First-principles data

KNa2VSe4 [I-42m]
functional: BEEF-vdW
average electron effective mass: 0.99 m_e

In2SbAsS6Se2 [P1]
functional: DFT-PBEsol
remark: doubtful: two programs disagree under PBEsol
average electron effective mass: 0.86 m_e

La2Bi2O4I3Br [I4mm]
functional: r²SCAN+D3(BJ)
average electron effective mass: 0.28 m_e

PbCd3Se2TeS [Fmm2]
functional: WC
average electron effective mass: 0.23 m_e

RhTeBr [C2/m], nanosheet, 3 monolayers
functional: TASK
remark: doubtful
average electron effective mass: 0.38 m_e

AlSiTe [R-3m], sheet, 1 layer
functional: EV93
average electron effective mass: 0.34 m_e

In2Al2SSe3 [Pm]
functional: rev-vdW-DF2
average electron effective mass: 0.24 m_e

MgCdZnSe2S [C2]
functional: DFT-PBEsol
average electron effective mass: 0.13 m_e